Relaxed structures from a DFT study of SiHCl3 adsorbed on Co/Si-terminated CoSi(100) precovered with 1.9 (EtCp) per nm²

They can include metastable forms and reference structures, such as a clean host or a free molecule. Learned potentials proposed many of the starting structures, and made any amorphous part.

A slab (C21Cl3Co64H28Si65), relaxed in rev-vdW-DF2 with the first 64 atoms held:
181
Lattice="12.4992 0 0 0 12.4992 0 0 0 27.5" pbc="T T F"
Co 0 2.219 6
Co 6.25 2.219 6
Co 3.125 5.344 6
Co 9.374 5.344 6
Co 0 8.469 6
Co 6.25 8.469 6
Co 3.125 11.594 6
Co 9.374 11.594 6
Si 0.983 0 6.055
Si 7.232 0 6.055
Si 4.107 3.125 6.055
Si 10.357 3.125 6.055
Si 0.983 6.25 6.055
Si 7.232 6.25 6.055
Si 4.107 9.374 6.055
Si 10.357 9.374 6.055
Si 4.687 0.58 6.874
Si 10.937 0.58 6.874
Co 2.468 1.562 6.929
Co 8.718 1.562 6.929
Si 1.562 3.704 6.874
Si 7.812 3.704 6.874
Co 5.593 4.687 6.929
Co 11.842 4.687 6.929
Si 4.687 6.829 6.874
Si 10.937 6.829 6.874
Co 2.468 7.812 6.929
Co 8.718 7.812 6.929
Si 1.562 9.954 6.874
Si 7.812 9.954 6.874
Co 5.593 10.937 6.929
Co 11.842 10.937 6.929
Co 4.687 2.468 8.21
Co 10.937 2.468 8.21
Co 1.562 5.593 8.21
Co 7.812 5.593 8.21
Co 4.687 8.718 8.21
Co 10.937 8.718 8.21
Co 1.562 11.842 8.21
Co 7.812 11.842 8.21
Si 0.58 1.562 8.264
Si 6.829 1.562 8.264
Si 3.704 4.687 8.264
Si 9.954 4.687 8.264
Si 0.58 7.812 8.264
Si 6.829 7.812 8.264
Si 3.704 10.937 8.264
Si 9.954 10.937 8.264
Co 5.344 0 9.138
Co 11.594 0 9.138
Si 3.125 0.983 9.084
Si 9.374 0.983 9.084
Co 2.219 3.125 9.138
Co 8.469 3.125 9.138
Si 0 4.107 9.084
Si 6.25 4.107 9.084
Co 5.344 6.25 9.138
Co 11.594 6.25 9.138
Si 3.125 7.232 9.084
Si 9.374 7.232 9.084
Co 2.219 9.374 9.138
Co 8.469 9.374 9.138
Si 0 10.357 9.084
Si 6.25 10.357 9.084
Co 0.013 2.221 10.42
Co 6.26 2.223 10.422
Co 3.141 5.345 10.412
Co 9.394 5.341 10.424
Co 0.013 8.476 10.428
Co 6.262 8.476 10.421
Co 3.15 11.597 10.417
Co 9.398 11.598 10.418
Si 0.986 0.007 10.486
Si 7.234 0.003 10.489
Si 4.106 3.111 10.493
Si 10.358 3.114 10.495
Si 0.986 6.253 10.487
Si 7.23 6.255 10.479
Si 4.11 9.364 10.496
Si 10.364 9.377 10.493
Si 4.702 0.553 11.345
Si 10.955 0.551 11.348
Co 2.473 1.53 11.319
Co 8.72 1.528 11.325
Si 1.572 3.696 11.28
Si 7.822 3.694 11.288
Co 5.593 4.674 11.325
Co 11.849 4.683 11.324
Si 4.7 6.8 11.344
Si 10.956 6.821 11.324
Co 2.477 7.777 11.319
Co 8.731 7.783 11.287
Si 1.581 9.945 11.289
Si 7.826 9.936 11.291
Co 5.609 10.925 11.34
Co 11.857 10.933 11.343
Co 4.694 2.443 12.596
Co 10.944 2.439 12.593
Co 1.615 5.614 12.591
Co 7.86 5.622 12.58
Co 4.703 8.687 12.596
Co 10.983 8.729 12.614
Co 7.878 11.84 12.586
Co 1.634 11.868 12.582
Si 3.725 4.675 12.822
Si 9.979 4.658 12.83
Si 0.608 7.777 12.847
Si 3.745 10.928 12.82
Si 9.989 10.923 12.842
Si 0.593 1.519 12.863
Si 6.841 1.522 12.856
Si 6.839 7.774 12.871
Co 2.192 3.1 13.366
Co 8.446 3.099 13.38
Si 0.089 4.012 13.411
Si 6.346 4.004 13.425
Si 9.436 7.195 13.42
Co 2.22 9.349 13.374
Co 8.473 9.309 13.386
Si 0.137 10.28 13.448
Co 5.408 6.096 13.535
Co 11.579 6.159 13.513
Si 6.366 10.248 13.454
Co 5.419 12.363 13.533
Si 9.397 0.941 13.578
Si 3.16 0.951 13.598
Si 3.161 7.188 13.59
Co 11.661 12.348 13.564
H 8.647 3.25 15.37
C 4.488 5.85 15.392
H 2.79 9.694 15.438
C 4.563 12.172 15.415
C 10.73 12.162 15.441
C 9.577 0.62 15.55
C 3.343 0.529 15.58
H 4.39 4.78 15.553
C 3.324 6.783 15.557
H 4.544 11.105 15.617
C 11.916 0.414 15.653
C 5.684 0.507 15.652
C 5.666 6.596 15.655
H 10.611 11.102 15.668
H 6.692 0.137 15.829
H 2.249 3.177 15.78
H 6.642 6.153 15.841
H 2.42 0.067 15.947
Cl 11.915 6.089 15.938
H 2.375 6.385 15.936
H 0.387 12.474 15.884
H 8.639 0.258 15.984
C 11.53 1.769 16.013
C 10.165 1.885 16.023
C 5.2 1.794 16.115
C 5.266 7.914 16.117
C 3.895 8.009 16.133
C 3.827 1.785 16.168
H 12.227 2.586 16.202
C 9.357 3.116 16.245
H 10.001 4.008 16.239
H 11.081 8.863 16.248
H 5.833 2.638 16.391
H 5.958 8.712 16.39
C 3.071 9.214 16.425
C 2.91 2.867 16.631
H 1.141 8.255 16.605
H 3.489 3.758 16.914
Cl 8.864 7.096 16.929
Si 10.847 7.578 16.934
H 3.674 9.963 16.961
C 1.778 8.937 17.185
H 1.213 9.867 17.355
H 7.864 2.186 17.547
C 8.502 3.081 17.517
H 1.439 1.552 17.597
H 7.854 3.969 17.581
C 2.04 2.443 17.823
H 1.35 3.251 18.112
H 1.979 8.471 18.161
H 9.148 3.063 18.408
H 2.675 2.21 18.69
Cl 11.488 7.614 18.875

A slab (C21Cl3Co64H28Si65), relaxed in rev-vdW-DF2 with the first 64 atoms held:
181
Lattice="12.4992 0 0 0 12.4992 0 0 0 27.5" pbc="T T F"
Co 0 2.219 6
Co 6.25 2.219 6
Co 3.125 5.344 6
Co 9.374 5.344 6
Co 0 8.469 6
Co 6.25 8.469 6
Co 3.125 11.594 6
Co 9.374 11.594 6
Si 0.983 0 6.055
Si 7.232 0 6.055
Si 4.107 3.125 6.055
Si 10.357 3.125 6.055
Si 0.983 6.25 6.055
Si 7.232 6.25 6.055
Si 4.107 9.374 6.055
Si 10.357 9.374 6.055
Si 4.687 0.58 6.874
Si 10.937 0.58 6.874
Co 2.468 1.562 6.929
Co 8.718 1.562 6.929
Si 1.562 3.704 6.874
Si 7.812 3.704 6.874
Co 5.593 4.687 6.929
Co 11.842 4.687 6.929
Si 4.687 6.829 6.874
Si 10.937 6.829 6.874
Co 2.468 7.812 6.929
Co 8.718 7.812 6.929
Si 1.562 9.954 6.874
Si 7.812 9.954 6.874
Co 5.593 10.937 6.929
Co 11.842 10.937 6.929
Co 4.687 2.468 8.21
Co 10.937 2.468 8.21
Co 1.562 5.593 8.21
Co 7.812 5.593 8.21
Co 4.687 8.718 8.21
Co 10.937 8.718 8.21
Co 1.562 11.842 8.21
Co 7.812 11.842 8.21
Si 0.58 1.562 8.264
Si 6.829 1.562 8.264
Si 3.704 4.687 8.264
Si 9.954 4.687 8.264
Si 0.58 7.812 8.264
Si 6.829 7.812 8.264
Si 3.704 10.937 8.264
Si 9.954 10.937 8.264
Co 5.344 0 9.138
Co 11.594 0 9.138
Si 3.125 0.983 9.084
Si 9.374 0.983 9.084
Co 2.219 3.125 9.138
Co 8.469 3.125 9.138
Si 0 4.107 9.084
Si 6.25 4.107 9.084
Co 5.344 6.25 9.138
Co 11.594 6.25 9.138
Si 3.125 7.232 9.084
Si 9.374 7.232 9.084
Co 2.219 9.374 9.138
Co 8.469 9.374 9.138
Si 0 10.357 9.084
Si 6.25 10.357 9.084
Co 0.014 2.228 10.424
Co 6.264 2.223 10.422
Co 3.142 5.354 10.424
Co 9.399 5.357 10.425
Co 0.025 8.471 10.421
Co 6.27 8.469 10.422
Co 3.136 11.584 10.421
Co 9.384 11.587 10.418
Si 4.11 3.13 10.485
Si 10.364 3.137 10.487
Si 0.984 6.245 10.499
Si 7.245 6.255 10.488
Si 4.11 9.378 10.487
Si 10.362 9.382 10.48
Si 0.978 12.481 10.488
Si 7.227 12.481 10.49
Si 4.69 0.569 11.288
Si 10.935 0.571 11.287
Co 2.477 1.524 11.294
Co 8.722 1.532 11.294
Si 1.571 3.686 11.302
Si 7.837 3.697 11.291
Co 5.614 4.676 11.322
Si 4.719 6.811 11.313
Si 10.974 6.814 11.315
Co 2.476 7.807 11.342
Co 8.728 7.816 11.332
Si 1.573 9.925 11.347
Si 7.822 9.926 11.345
Co 5.591 10.904 11.33
Co 11.842 10.912 11.324
Co 11.858 4.671 11.369
Co 4.732 2.495 12.59
Co 10.966 2.485 12.58
Co 1.583 5.568 12.61
Co 7.88 5.607 12.606
Co 4.741 8.714 12.587
Co 10.993 8.738 12.576
Co 1.569 11.813 12.589
Co 7.818 11.812 12.59
Si 0.599 1.545 12.821
Si 6.861 1.526 12.824
Si 3.721 4.657 12.819
Si 9.999 4.663 12.85
Si 0.586 7.8 12.825
Si 6.848 7.792 12.832
Si 3.708 10.887 12.869
Si 9.959 10.901 12.871
Si 3.201 0.903 13.422
Si 9.445 0.915 13.429
Co 2.25 3.037 13.384
Co 8.473 3.057 13.396
Si 6.374 4.022 13.426
Si 3.219 7.136 13.417
Si 9.496 7.172 13.424
Co 5.309 12.483 13.38
Co 11.557 12.489 13.378
Co 5.347 6.138 13.497
Si 0.092 3.967 13.607
Co 11.597 6.195 13.553
Co 2.274 9.211 13.572
Co 8.531 9.228 13.562
Si 0.012 10.34 13.585
Si 6.266 10.32 13.588
H 5.681 0.249 15.339
H 11.944 0.281 15.402
C 12.383 5.583 15.437
C 1.329 9.077 15.447
C 7.623 9.071 15.439
H 0.844 6.084 15.517
C 12.258 4.09 15.56
C 8.811 9.82 15.648
C 6.471 10.031 15.56
C 0.225 10.09 15.561
H 8.265 5.795 15.698
C 11.126 6.163 15.721
H 1.153 8.029 15.681
H 7.515 8.017 15.685
C 2.555 9.762 15.66
Cl 5.548 6.238 15.928
H 3.501 9.273 15.892
H 9.781 9.378 15.876
H 7.733 1.559 15.963
C 10.875 3.889 16.023
H 10.987 7.209 16.001
H 5.537 9.676 16.014
H 11.779 9.785 16.026
C 2.241 11.134 16.026
C 8.432 11.17 16.035
C 0.885 11.325 16.027
H 0.554 3.547 16.091
C 10.216 5.084 16.121
C 7.067 11.288 16.053
H 10.427 2.91 16.198
H 2.689 6.362 16.24
H 2.984 11.907 16.229
C 6.245 0.006 16.296
C 0.142 0.096 16.271
H 0.837 0.953 16.271
H 9.139 11.97 16.252
Cl 3.532 3.576 16.408
C 8.804 5.318 16.542
C 7.006 1.25 16.733
H 8.301 4.351 16.711
Si 3.794 5.566 16.805
H 6.317 2.093 16.896
H 5.434 12.272 17.011
C 11.799 0.082 17.552
H 11.214 1.009 17.65
H 9.141 7.195 17.624
H 11.101 11.732 17.562
H 7.554 1.067 17.671
C 8.695 6.203 17.791
H 7.643 6.357 18.076
H 12.449 12.492 18.436
H 9.215 5.74 18.642
Cl 3.953 5.869 18.818

A slab (C21Cl3Co64H28Si65), relaxed in rev-vdW-DF2 with the first 64 atoms held:
181
Lattice="12.4992 0 0 0 12.4992 0 0 0 27.5" pbc="T T F"
Co 0 2.219 6
Co 6.25 2.219 6
Co 3.125 5.344 6
Co 9.374 5.344 6
Co 0 8.469 6
Co 6.25 8.469 6
Co 3.125 11.594 6
Co 9.374 11.594 6
Si 0.983 0 6.055
Si 7.232 0 6.055
Si 4.107 3.125 6.055
Si 10.357 3.125 6.055
Si 0.983 6.25 6.055
Si 7.232 6.25 6.055
Si 4.107 9.374 6.055
Si 10.357 9.374 6.055
Si 4.687 0.58 6.874
Si 10.937 0.58 6.874
Co 2.468 1.562 6.929
Co 8.718 1.562 6.929
Si 1.562 3.704 6.874
Si 7.812 3.704 6.874
Co 5.593 4.687 6.929
Co 11.842 4.687 6.929
Si 4.687 6.829 6.874
Si 10.937 6.829 6.874
Co 2.468 7.812 6.929
Co 8.718 7.812 6.929
Si 1.562 9.954 6.874
Si 7.812 9.954 6.874
Co 5.593 10.937 6.929
Co 11.842 10.937 6.929
Co 4.687 2.468 8.21
Co 10.937 2.468 8.21
Co 1.562 5.593 8.21
Co 7.812 5.593 8.21
Co 4.687 8.718 8.21
Co 10.937 8.718 8.21
Co 1.562 11.842 8.21
Co 7.812 11.842 8.21
Si 0.58 1.562 8.264
Si 6.829 1.562 8.264
Si 3.704 4.687 8.264
Si 9.954 4.687 8.264
Si 0.58 7.812 8.264
Si 6.829 7.812 8.264
Si 3.704 10.937 8.264
Si 9.954 10.937 8.264
Co 5.344 0 9.138
Co 11.594 0 9.138
Si 3.125 0.983 9.084
Si 9.374 0.983 9.084
Co 2.219 3.125 9.138
Co 8.469 3.125 9.138
Si 0 4.107 9.084
Si 6.25 4.107 9.084
Co 5.344 6.25 9.138
Co 11.594 6.25 9.138
Si 3.125 7.232 9.084
Si 9.374 7.232 9.084
Co 2.219 9.374 9.138
Co 8.469 9.374 9.138
Si 0 10.357 9.084
Si 6.25 10.357 9.084
Co 0.014 2.227 10.425
Co 6.264 2.223 10.424
Co 3.143 5.354 10.424
Co 9.398 5.354 10.424
Co 0.025 8.472 10.419
Co 6.271 8.471 10.421
Co 3.134 11.585 10.422
Co 9.386 11.589 10.419
Si 4.109 3.129 10.487
Si 10.364 3.135 10.49
Si 0.985 6.245 10.496
Si 7.245 6.254 10.487
Si 4.11 9.38 10.486
Si 10.363 9.383 10.478
Si 0.977 12.48 10.493
Si 7.228 12.484 10.49
Si 4.691 0.567 11.291
Si 10.937 0.573 11.29
Co 2.475 1.521 11.298
Co 8.723 1.534 11.299
Si 1.571 3.684 11.3
Si 7.836 3.697 11.293
Co 5.611 4.679 11.322
Si 4.72 6.813 11.31
Si 10.972 6.815 11.31
Co 2.477 7.807 11.335
Co 8.727 7.815 11.328
Si 1.573 9.926 11.348
Si 7.823 9.928 11.343
Co 5.591 10.905 11.331
Co 11.842 10.912 11.324
Co 11.858 4.671 11.366
Co 4.73 2.491 12.592
Co 10.97 2.486 12.589
Co 1.587 5.571 12.605
Co 7.879 5.605 12.606
Co 4.744 8.716 12.585
Co 10.992 8.737 12.57
Co 1.568 11.81 12.598
Co 7.819 11.813 12.589
Si 0.599 1.545 12.838
Si 6.86 1.525 12.831
Si 3.726 4.658 12.832
Si 9.998 4.657 12.846
Si 0.586 7.797 12.819
Si 6.851 7.795 12.828
Si 3.709 10.887 12.874
Si 9.961 10.901 12.866
Si 3.2 0.899 13.427
Si 9.444 0.916 13.433
Co 2.255 3.036 13.377
Co 8.466 3.057 13.405
Si 6.362 4.028 13.421
Si 3.222 7.136 13.406
Si 9.493 7.169 13.418
Co 5.309 12.478 13.386
Co 11.556 12.488 13.382
Co 5.35 6.147 13.499
Co 11.588 6.195 13.543
Si 0.109 3.985 13.605
Co 2.279 9.208 13.56
Co 8.537 9.227 13.557
Si 0.008 10.332 13.591
Si 6.274 10.319 13.588
H 5.577 0.182 15.419
C 12.336 5.647 15.443
C 1.354 9.027 15.418
C 7.65 9.083 15.447
H 12.049 0.311 15.46
C 12.322 4.153 15.561
H 8.24 5.593 15.637
H 0.756 6.214 15.552
C 2.558 9.745 15.649
C 8.841 9.83 15.639
C 0.221 10.004 15.559
C 6.5 10.045 15.565
C 11.038 6.126 15.724
H 1.212 7.977 15.658
H 7.548 8.029 15.698
H 8.123 3.103 15.916
Cl 5.545 6.368 15.932
H 3.518 9.279 15.872
H 9.811 9.388 15.862
C 10.963 3.841 16.026
H 10.81 7.155 16.009
H 5.567 9.696 16.026
H 11.783 9.658 16.01
C 8.468 11.185 16.009
C 7.104 11.31 16.027
H 0.667 3.676 16.075
C 10.208 4.98 16.11
H 2.68 6.14 16.053
C 2.203 11.091 16.068
C 0.84 11.231 16.089
H 10.601 2.825 16.186
H 9.175 11.993 16.205
C 6.304 0.043 16.274
H 6.95 0.935 16.257
H 1.572 1.483 16.3
H 2.924 11.87 16.312
C 0.042 12.445 16.41
Cl 3.85 3.517 16.513
C 8.768 5.102 16.482
C 8.088 3.776 16.797
Si 3.83 5.544 16.758
C 0.846 1.083 17.026
H 7.028 3.917 17.056
H 11.694 12.166 17.063
H 0.191 1.904 17.348
H 8.669 5.799 17.336
H 8.58 3.257 17.635
H 4.851 11.6 17.613
C 5.49 12.494 17.573
H 4.846 0.882 17.671
H 1.406 0.73 17.906
H 6.163 12.462 18.442
Cl 3.802 6.019 18.744

A slab (C21Cl3Co64H28Si65), relaxed in rev-vdW-DF2 with the first 64 atoms held:
181
Lattice="12.4992 0 0 0 12.4992 0 0 0 27.5" pbc="T T F"
Co 0 2.219 6
Co 6.25 2.219 6
Co 3.125 5.344 6
Co 9.374 5.344 6
Co 0 8.469 6
Co 6.25 8.469 6
Co 3.125 11.594 6
Co 9.374 11.594 6
Si 0.983 0 6.055
Si 7.232 0 6.055
Si 4.107 3.125 6.055
Si 10.357 3.125 6.055
Si 0.983 6.25 6.055
Si 7.232 6.25 6.055
Si 4.107 9.374 6.055
Si 10.357 9.374 6.055
Si 4.687 0.58 6.874
Si 10.937 0.58 6.874
Co 2.468 1.562 6.929
Co 8.718 1.562 6.929
Si 1.562 3.704 6.874
Si 7.812 3.704 6.874
Co 5.593 4.687 6.929
Co 11.842 4.687 6.929
Si 4.687 6.829 6.874
Si 10.937 6.829 6.874
Co 2.468 7.812 6.929
Co 8.718 7.812 6.929
Si 1.562 9.954 6.874
Si 7.812 9.954 6.874
Co 5.593 10.937 6.929
Co 11.842 10.937 6.929
Co 4.687 2.468 8.21
Co 10.937 2.468 8.21
Co 1.562 5.593 8.21
Co 7.812 5.593 8.21
Co 4.687 8.718 8.21
Co 10.937 8.718 8.21
Co 1.562 11.842 8.21
Co 7.812 11.842 8.21
Si 0.58 1.562 8.264
Si 6.829 1.562 8.264
Si 3.704 4.687 8.264
Si 9.954 4.687 8.264
Si 0.58 7.812 8.264
Si 6.829 7.812 8.264
Si 3.704 10.937 8.264
Si 9.954 10.937 8.264
Co 5.344 0 9.138
Co 11.594 0 9.138
Si 3.125 0.983 9.084
Si 9.374 0.983 9.084
Co 2.219 3.125 9.138
Co 8.469 3.125 9.138
Si 0 4.107 9.084
Si 6.25 4.107 9.084
Co 5.344 6.25 9.138
Co 11.594 6.25 9.138
Si 3.125 7.232 9.084
Si 9.374 7.232 9.084
Co 2.219 9.374 9.138
Co 8.469 9.374 9.138
Si 0 10.357 9.084
Si 6.25 10.357 9.084
Co 0.02 2.236 10.427
Co 6.259 2.232 10.423
Co 3.153 5.345 10.422
Co 9.396 5.348 10.421
Co 0.01 8.46 10.418
Co 6.262 8.462 10.419
Co 3.14 11.606 10.423
Co 9.389 11.591 10.417
Si 0.984 0.01 10.485
Si 7.234 0.003 10.481
Si 4.108 3.125 10.508
Si 10.365 3.131 10.495
Si 0.991 6.253 10.484
Si 7.232 6.251 10.494
Si 4.104 9.359 10.484
Si 10.354 9.356 10.489
Si 4.705 0.562 11.304
Si 10.947 0.575 11.293
Co 8.737 1.534 11.295
Si 1.604 3.69 11.332
Si 7.828 3.689 11.296
Co 11.86 4.69 11.34
Si 4.7 6.796 11.349
Si 10.952 6.803 11.347
Co 2.468 7.786 11.323
Co 8.72 7.778 11.328
Si 1.559 9.945 11.286
Si 7.819 9.944 11.285
Co 5.601 10.904 11.3
Co 11.846 10.908 11.29
Co 2.477 1.549 11.372
Co 5.605 4.674 11.361
Co 4.708 2.434 12.619
Co 10.996 2.491 12.616
Co 1.632 5.615 12.583
Co 7.878 5.593 12.594
Co 4.698 8.696 12.577
Co 10.947 8.694 12.59
Co 1.589 11.86 12.576
Co 7.868 11.873 12.586
Si 0.615 1.541 12.823
Si 6.856 1.538 12.848
Si 9.99 4.685 12.842
Si 3.723 10.921 12.818
Si 9.987 10.914 12.823
Si 3.727 4.652 12.868
Si 0.587 7.78 12.866
Si 6.839 7.773 12.857
Si 9.476 0.933 13.439
Co 8.481 3.056 13.391
Si 0.126 4.055 13.439
Co 2.184 9.364 13.373
Co 8.445 9.362 13.373
Si 0.069 10.3 13.429
Si 6.34 10.273 13.422
Co 5.4 12.387 13.399
Co 11.587 12.441 13.389
Si 6.373 4.013 13.471
Si 3.229 0.836 13.571
Co 2.213 3.056 13.573
Co 5.409 6.11 13.552
Co 11.661 6.11 13.569
Si 3.153 7.217 13.574
Si 9.4 7.205 13.588
H 5.466 0.032 15.283
H 8.844 9.629 15.323
C 1.867 2.032 15.43
C 10.723 5.925 15.441
C 4.499 6.027 15.443
H 2.448 9.618 15.388
C 2.784 0.852 15.518
H 0.789 1.93 15.553
H 4.368 4.973 15.648
C 5.698 6.751 15.645
C 9.586 6.903 15.557
C 3.363 6.997 15.553
H 10.584 4.866 15.661
C 11.921 6.652 15.668
C 2.618 3.174 15.804
H 2.377 12.373 15.801
H 0.382 6.193 15.9
H 6.661 6.292 15.862
H 8.646 6.561 16.003
H 2.422 6.667 16.01
C 5.342 8.114 16.001
C 3.978 8.257 16.004
H 10.908 10.911 15.992
C 4.021 1.357 16.132
H 6.788 2.026 16.112
H 2.187 4.144 16.05
C 11.561 8.008 16.053
C 10.197 8.149 16.056
C 3.927 2.723 16.238
H 6.058 8.914 16.201
C 3.188 9.498 16.234
H 3.841 10.383 16.18
C 5.233 0.514 16.301
H 12.279 8.798 16.274
C 9.389 9.378 16.29
H 4.735 3.366 16.586
Cl 10.626 2.173 16.653
C 10.156 10.612 16.742
C 6.49 1.214 16.794
H 7.331 0.506 16.854
H 9.476 11.465 16.884
H 5.007 12.126 16.92
H 8.563 9.153 16.989
C 2.389 9.496 17.543
H 1.749 8.604 17.618
H 1.744 10.385 17.614
H 10.678 10.426 17.694
H 6.335 1.643 17.796
H 3.07 9.493 18.407
Cl 0.383 0.498 18.451
Si 11.315 1.81 18.547
H 11.767 3.069 19.171
Cl 9.807 0.992 19.663
